Computed values

When Br substituting for Se in Hg2SeTe [P-4m2] (1 in 8) is calculated with SG4 (remark: doubtful: it includes the strain energy of another functional's geometry), the energy of substitution is -0.10 eV.
When the orthorhombic AuRbSe3U(110) surface [Cmcm] (4.0 Å film) is calculated with r2SCAN, the conduction band minimum below the vacuum level is 3.35 eV.
When the monoclinic Ta4Ti4W3(110) surface [C2/m] (4.5 Å film) is calculated with HSE06 (remark: doubtful: it includes the strain energy of another functional's geometry), the surface energy γ is 2.75 J/m^2.
When a neutral missing nickel atom in cubic MnNi2Zn [Fm-3m] (32-atom cell, from the pure elements) is calculated with r2SCAN, the ΔEf is 1.28 eV.
When a substitutional lead impurity at the titanium site in MAX-phase AlNTi2 (25% Pb) is calculated with HSE06 (remark: doubtful: the average over energy may be far from the value at the Fermi level itself, and can even change the other way), the electronic density of states near the Fermi level (within about 0.4 eV) is 0.349 states/eV per atom.
We ran PBEsol on neutral aluminum on the zinc site (12-fold site) in monoclinic AlAu2Zn2 [P2/c] (30-atom cell) and found that its electronic density of states near the Fermi level (within about 0.4 eV) is 0.275 states/eV per atom.
When Ga3SeS2 [Cm] is calculated with LDA, the me* is 0.15 m₀.
When a neutral missing vanadium atom (site 1 of 3) in monoclinic HfO8V3 [Cm] (36-atom cell) is calculated with r2SCAN, the displacement d_max of the most displaced host atom is 0.382 Å.
When a neutral missing titanium atom (site 2 of 2) in monoclinic NbO8Ti3 [C2/m] (36-atom cell) is calculated with HSE06, the electronic density of states near the Fermi level (within about 0.4 eV) is 0.187 states/eV per atom.
We ran HSE06 on a neutral missing zirconium atom in rhombohedral O6PbSc2Zr [R3] (70-atom cell, from the pure elements) and found that its ΔEf is 12.48 eV.
When the (11-20) surface of SrMgZn2 [R-3m] (4.6 Å film) is calculated with PBEsol, the surface energy γ is 0.73 J/m^2.
When the tetragonal Al5Ni3Pt2(101) surface [P4/mmm] (11.6 Å film) is calculated with HSE06, the calculated band gap Eg is 0.00 eV.